Calculated properties

Calculations on Ti8GeSi7 (P-1) with r2SCAN meta-GGA yield a ρ of 4.55 g cm⁻³, a ΔE vs. competing phases of 8 meV/atom, an E_coh of 5.40 eV per atom and a DOS(E_F) of 0.24 per eV per atom.
With r2SCAN+rVV10, we obtain for Ag2CdSiTeS3 (Cm) a ρ of 5.07 g cm⁻³, a ΔE vs. competing phases of 77 meV/atom and an E_coh of 3.45 eV per atom.